Sr<sub>3</sub>PN in Cm was studied in LDA (remark: doubtful: it includes the strain energy of another functional's geometry), where its excess enthalpy over a mechanical mixture of C2/m Sr<sub>3</sub>N<sub>2</sub> and C2/m Sr<sub>3</sub>P<sub>2</sub> equals 96.17 meV atom⁻¹.